Calculated properties

| Formula | Space group | System | Method | Remark | Result | observed |
|---|---|---|---|---|---|---|
| mikasaite (Fe2S3O12) | - | - | PBE | - | magnetic moment per atom 0.59 μB/atom | - |
| Zr2Te3 | R-3, rhombohedral | +1.5% uniaxial strain along [0001] | PBEsol | - | avg. transverse strain εT -0.498 % | - |
| Cd2ZnS3 | I-4m2 | -1.5% biaxial strain in the (001) plane | Stillinger-Weber (force field) | - | volume 22.6 A^3/atom | - |
| NaAg3Li4S4 | P-43m | - | PBE | - | volume 18.5 A^3/atom | - |
| HfTa4C5 | C2/m | -1.6% uniaxial strain along [010] | PBEsol | - | calculated band gap 0.00 eV | - |
| millerite (nickel sulphide) | R3m, rhombohedral | -2% biaxial strain in the (0001) plane | PBEsol | - | density of states within about 0.2 eV of the Fermi energy 0.445 states/eV per atom; E_strain 9.336 meV/atom; average in-plane normal stress (+ tensile, − compressive) -5.651 GPa | - |
| Hf2CAs | R-3m, rhombohedral | - | LDA | - | calculated band gap 0.00 eV | - |
| WSSe | - | ultrathin sheet, +1% uniaxial strain along a shortest lattice vector | GFN1-xTB (tight binding) | - | harmonic average of the effective mass of holes over crystal directions 0.724 m_e; E_strain 1.016 meV/atom; in-plane uniaxial stress (+ tensile, − compressive) 1.054 N/m | - |
| CsKMgTe2 | P-4m2, tetragonal | - | LDA | - | harmonic average of the effective mass of holes over crystal directions 1.086 m_e | - |
| rutile nickelous fluoride | P42/mnm, tetragonal | +1.6% uniaxial strain along [110] | PET-OMat-S (machine-learned potential) | - | E_strain 1.583 meV/atom; axial stress under uniaxial loading (tensile positive) 2.703 GPa | - |
| ReMoS2Te2 | P3m1, trigonal | - | PBE+D3(BJ) | - | unit-cell edge length a 3.276 angstrom; c-axis lattice parameter 12.84 angstrom; density 8.370 g/cm^3; ⟨dNN⟩ 2.503 angstrom; shortest S nearest-neighbour distance 2.362 angstrom; maximum distance from S to its first-shell neighbors 2.408 angstrom | - |
| In2AlP2Sb | Imm2 | -1% uniaxial strain along [001] | r²SCAN | - | calculated smallest direct gap 0.729 eV | - |
| HgZnS2 | P63mc | - | PBEsol | - | unit-cell edge length a 3.950 angstrom; c-axis lattice parameter 13.15 angstrom; density 6.171 g/cm^3; ⟨dNN⟩ 2.378 angstrom | - |
| Zr3TiSe8 | I-42m, tetragonal | - | PBEsol | doubtful: the gap is so narrow that the bands may be inverted | harmonic average of the effective mass of holes over crystal directions 0.282 m_e | - |
| Er3Ni2O7 | Cmcm, orthorhombic | - | PBE+U | - | E_form -2.85 eV atom⁻¹ | - |
| Sr2MgIrO6 | Fm-3m, cubic | - | PET-OMat-S (machine-learned potential) | not the ground state | volume 12.7 A^3/atom | - |
| NbMn2 | P63/mmc | -1.5% uniaxial strain along [11-20] | MACE-MPA-0 (machine-learned potential) | - | E_strain 1.539 meV/atom; axial stress under uniaxial loading (tensile positive) -2.519 GPa | - |
| PbB2VO6 | R-3, rhombohedral | - | MACE-MPA-0 (machine-learned potential) | - | B0 97 GPa | - |
| high quartz (silicon(IV) oxide) | - | -1% biaxial strain in the (10-10) plane | r²SCAN | - | effective mass of electrons 0.53 m_e | SiO2 (amorphous): electron mass = 0.5 m_e (film, tunnelling effective mass, thermally grown thin oxide, Fowler-Nordheim tunnelling) |
| LaMg2Ge2 | P-3m1, trigonal | on the lattice of LaAl2Ge2 | RPBE | - | density of states within about 0.2 eV of the Fermi energy 0.509 states/eV per atom | - |
| MoO3 (molybdic anhydride) | - | ultrathin sheet, +0.75% biaxial strain in its plane | PBEsol | - | ⟨dNN⟩ 1.762 angstrom; vertical height h between the lowest and highest atoms 6.224 angstrom; shortest Mo nearest-neighbour distance 1.673 angstrom | - |
| HfVS4 | P-4m2, tetragonal | - | PBEsol | - | density 5.500 g/cm^3; ⟨dNN⟩ 2.464 angstrom; unit-cell edge length a 4.205 angstrom; c-axis lattice parameter 6.107 angstrom; average of the 4 shortest interatomic distances from the V site 2.423 angstrom | - |
| GeSiO4 | Cmmm, orthorhombic | -3% biaxial strain in the (001) plane | PBEsol | - | E_strain 24.91 meV/atom; average in-plane normal stress (+ tensile, − compressive) -15.88 GPa | - |
| Zn2Si | Fd-3m, cubic | - | PET-MAD-S 1.6 (machine-learned potential) | - | volume 15.2 A^3/atom | - |